Computed values

| Compound | Case | Theory | Remark | Ga 2p chemical shift in binding energy, referenced to the average of all Ga sites in the defect-free film [eV] |
|---|---|---|---|---|
| amorphous Ga2O3 | Ga atom (neighbours O at 1.89, 1.92, 1.98, 2.00 and 2.01 Å; nearest metal Ga at 2.93 Å; 3.21 Å from the defect) at interstitial H (charge +1; as a hydroxyl; nearest metals Ga at 2.4 Å, Ga at 2.5 Å, Ga at 2.6 Å, Ga at 2.7 Å and Ga at 3.2 Å) | r2SCAN ΔSCF | not checked against measurements; a learned potential made the glass; without the cell's charged background, about 0.2 eV higher per unit of positive charge | 0.16 |
| amorphous InGaZnO4 | Ga atom (with a share of the trapped electrons; neighbours O at 1.89, 1.89 and 2.02 Å; nearest metal Zn at 2.38 Å; 1.96 Å from the defect) at an O vacancy (charge 0; the missing O was bonded to 1 In, 1 Ga and 2 Zn; nearest metals Zn at 1.5 Å, Ga at 2.0 Å, Zn at 2.3 Å, In at 2.9 Å and Ga at 3.3 Å) | LAK ΔSCF on r2SCAN geometries | not checked against measurements; a learned potential made the glass | -0.67 |